- SnMg<sub>2</sub>Ge<sub>2</sub>O<sub>8</sub> [C2/m]: r2SCAN (remark: doubtful: the cell and its end members may not have kept one structure) energy of mixing ΔE<sub>mix</sub> (reference states: Mg<sub>2</sub>Ge<sub>3</sub>O<sub>8</sub> and Mg<sub>2</sub>Sn<sub>3</sub>O<sub>8</sub>, both in space group C2/m) 23.25 meV per atom